formula; symmetry; functional; result
Cs3RhF6; Fm-3m; optB88-vdW; calculated energy gap 2.16 eV
Ga2SSeTe; Pm; PET-OMat-S+D3(BJ) (machine-learned potential); "VRH shear modulus G 10.13 GPa; E_Hill 27.41 GPa; Poisson's ratio ν_H in the Hill approximation 0.353; longitudinal wave speed c_L in a polycrystal 2.941 km s⁻¹; transverse wave speed c_T in a polycrystalline solid 1.402 km s⁻¹; θ_D from elastic constants 161.9 K"
BiIn2YTe6; Cm; rev-vdW-DF2; enthalpy of formation -0.50 eV atom⁻¹
MgY2; I4/mmm; HSE06 hybrid DFT; θ_D from elastic constants 315.4 K